Calculated properties

| Compound | Functional | Remark | Result |
|---|---|---|---|
| amorphous Zr₂₁.₄Al₁₀.₉Hf₂.₈O₆₄.₉ | r2SCAN+rVV10 | a learned potential made the glass | density (d) 5.284 g/cc; elastic modulus 146 GPa; mean cationic coordination number ⟨CN⟩ 5.99; average bond distance 2.052 angstrom; formation energy -3.54 eV atom⁻¹ |
| amorphous Hf₂₂.₆Zr₈.₄Al₂.₇O₆₆.₂ | r2SCAN with HSE06's shift | a learned potential made the glass | computed Tauc gap 5.19 eV; optical constant n at 633 nm 2.102 |
| amorphous zirconium-titanium-boron (59 at.% Zr, 16 at.% Ti and 25 at.% B) | DFT (r2SCAN) | a learned potential made the glass | density (d) 5.939 g/cc; average number of nearest neighbors per atom 11.6; average bond distance 2.918 angstrom; formation energy -0.153 eV atom⁻¹ |
| amorphous GeAs₄Te₅ | r2SCAN with HSE06's shift | a learned potential made the glass; this method failed a lab check: Tauc gap, between like materials | computed Tauc gap 0.733 eV |
| amorphous Al₂₉.₁La₇.₁Hf₃.₁O₆₀.₆ | r2SCAN+rVV10 | a learned potential made the glass | density (d) 4.554 g/cc; elastic modulus 130 GPa; mean cationic coordination number ⟨CN⟩ 5.16; average bond distance 2.023 angstrom; formation energy -3.39 eV atom⁻¹ |
| amorphous germanium-arsenic-tellurium-selenium (6 at.% Ge, 27 at.% As, 54.9 at.% Te and 12.1 at.% Se) | a learned potential | - | mass per unit volume 5.205 g/cc; atomic density (N) 30.08 atoms/nm³; average number of nearest neighbors per atom 2.508 |
| amorphous silicon-nitrogen-oxygen (47 at.% Si, 43 at.% N and 10 at.% O, 2.877 g/cc) | r2SCAN+rVV10 | a learned potential made the glass | elastic modulus 214 GPa; average bond distance 1.804 angstrom; formation energy -1.17 eV atom⁻¹; mean normal stress (positive in compression) -1.9 GPa |
| amorphous gallium-germanium-selenium (23 at.% Ga, 42 at.% Ge and 35 at.% Se) | r2SCAN with HSE06's shift | a learned potential made the glass | optical constant n at 1550 nm 3.988 |
| amorphous In42Sn24Ge22Zn12 oxide | r2SCAN with HSE06's shift | a learned potential made the glass | optical constant n at 633 nm 2.022 |
| amorphous Ge64Ga25Zn11 oxide | DFT (r2SCAN) | a learned potential made the glass | static relative permittivity εr 8.75 |
| amorphous germanium-antimony-tellurium-selenium (23 at.% Ge, 18 at.% Sb, 18 at.% Te and 41 at.% Se) | r2SCAN+rVV10 | a learned potential made the glass | density (d) 5.071 g/cc; elastic modulus 21.7 GPa; average number of nearest neighbors per atom 2.71; average bond distance 2.587 angstrom; formation energy -0.118 eV atom⁻¹ |
| amorphous Hf₂₈.₁Si₅.₈Al₄.₆O₃₅N₂₆.₄ | r2SCAN with HSE06's shift | a learned potential made the glass | computed Tauc gap 3.64 eV; optical constant n at 633 nm 2.267 |
| amorphous Zr-doped Al₂O₃ (16 cation % Zr) | r2SCAN+rVV10 | a learned potential made the glass | density (d) 3.666 g/cc; elastic modulus 161 GPa; mean cationic coordination number ⟨CN⟩ 4.93; average bond distance 1.876 angstrom; formation energy -3.30 eV atom⁻¹ |
| amorphous Zr53Nb47 oxide | DFT (r2SCAN) | a learned potential made the glass | static relative permittivity εr 26.0 |
| amorphous silicon-arsenic-antimony-selenium (17 at.% Si, 39 at.% As, 11 at.% Sb and 33 at.% Se) | r2SCAN with HSE06's shift | a learned potential made the glass; this method failed a lab check: Tauc gap, between like materials | computed Tauc gap 1.21 eV |
| amorphous IGTO (Sn:Ga:In = 80:10:10) | DFT (r2SCAN) | a learned potential made the glass | static relative permittivity εr 13.4 |
| amorphous Sb28Ga19Te53 | r2SCAN with HSE06's shift | a learned potential made the glass; this method failed a lab check: Tauc gap, between like materials | computed Tauc gap 0.721 eV |
| amorphous germanium-tellurium-sulfur (20 at.% Ge, 38 at.% Te and 42 at.% S) | r2SCAN with HSE06's shift | a learned potential made the glass | optical constant n at 1550 nm 2.955 |
| amorphous Ge47Se53 | r2SCAN with HSE06's shift | a learned potential made the glass | optical constant n at 1550 nm 3.341 |
| amorphous germanium-arsenic-tellurium-selenium (22 at.% Ge, 43 at.% As, 9 at.% Te and 26 at.% Se) | r2SCAN with HSE06's shift | a learned potential made the glass; this method failed a lab check: Tauc gap, between like materials | computed Tauc gap 0.931 eV |
| amorphous SiB₀.₁₁₉N₀.₅₇₆ (2.603 g/cc) | r2SCAN with HSE06's shift | a learned potential made the glass; this method failed a lab check: refractive index | optical constant n at 633 nm 3.193 |
| amorphous Zr₂₀.₁Al₁₅.₈O₆₄ | DFT (r2SCAN) | a learned potential made the glass | static relative permittivity εr 16.3 |
| amorphous Al₂₂.₉Lu₁₀.₈Sr₇.₉O₅₈.₄ | r2SCAN with HSE06's shift | a learned potential made the glass | computed Tauc gap 5.16 eV; optical constant n at 633 nm 1.743 |
| amorphous Hf76Si24 oxynitride with 23% N | r2SCAN+rVV10 | a learned potential made the glass | density (d) 8.125 g/cc; elastic modulus 142 GPa; mean cationic coordination number ⟨CN⟩ 5.56; average bond distance 2.043 angstrom; formation energy -3.04 eV atom⁻¹ |
| amorphous Al₁₂.₆Si₁₁.₇Mg₁₀K₉.₁O₅₆.₇ | DFT (r2SCAN) | a learned potential made the glass | static relative permittivity εr 7.03 |
| amorphous Ti61Hf39 oxide | r2SCAN with HSE06's shift | a learned potential made the glass | computed Tauc gap 4.11 eV; optical constant n at 633 nm 2.306 |
| amorphous Sn₂₁.₅Ga₁₁.₃Ge₂.₅O₆₄.₈ | DFT (r2SCAN) | a learned potential made the glass | static relative permittivity εr 13.7 |
| amorphous Mg₂₀.₄Si₁₇.₇B₇.₃O₃₀.₆N₂₄ | DFT (r2SCAN) | a learned potential made the glass | static relative permittivity εr 8.06 |
| amorphous Si₂₀.₇Al₁₃.₂Y₇.₄O₃₁.₁N₂₇.₆ | r2SCAN+rVV10 | a learned potential made the glass | density (d) 3.393 g/cc; elastic modulus 154 GPa; mean cationic coordination number ⟨CN⟩ 4.51; average bond distance 1.911 angstrom; formation energy -2.27 eV atom⁻¹ |
| amorphous (Hf₀.₅₄Si₀.₂₃Zr₀.₂₃)O₂ | r2SCAN+rVV10 | a learned potential made the glass | density (d) 6.764 g/cc; elastic modulus 117 GPa; mean cationic coordination number ⟨CN⟩ 5.70; average bond distance 2.029 angstrom; formation energy -3.51 eV atom⁻¹ |
| amorphous Si₀.₅₄₃C₀.₂₉₈N₀.₁₆:H (6 at.% H, 2.191 g/cc) | DFT (r2SCAN) | a learned potential made the glass | static relative permittivity εr 10.7 |
| amorphous Ge40As20P9Te31 | r2SCAN with HSE06's shift | a learned potential made the glass | optical constant n at 1550 nm 4.649 |